clean TiN(100) vs. a-SiO2 with 4.1 OH/nm², initial uptake of bis(cyclopentadienyl)dihydridomolybdenum after the inhibitor butanethiol (100 Pa; a layer with a one-molecule gap in each cell wherever it stays), precursor pressure at the surface 10 Pa by transition-state theory on optB88-vdW//r2SCAN+rVV10 (no better than guessing on published processes) (remark: r2SCAN+rVV10 missed its lab check on sticking probabilities; first steps on ideal surfaces, not a film's selectivity; one patch of a glass that a learned potential made; the limits are for a further step that takes 1 s or no time; the slab has a lower form; this approach missed its lab check on selectivity; uptake on SiO2 may be too high; uptake on TiN(100) is rough) => lower end of the estimated range of log10 of the TiN(100) versus SiO2 uptake-rate ratio at 150 °C -39.3, lower end of the estimated range of log10 of the TiN(100) versus SiO2 uptake-rate ratio at 250 °C -31.5, lower end of the estimated range of log10 of the TiN(100) versus SiO2 uptake-rate ratio at 350 °C -24.8, upper estimate of the log10 relative uptake rate, TiN (100) versus SiO2, at 150 °C -27.7, upper estimate of the log10 relative uptake rate, TiN (100) versus SiO2, at 250 °C -22.5, upper estimate of the log10 relative uptake rate, TiN (100) versus SiO2, at 350 °C -19.0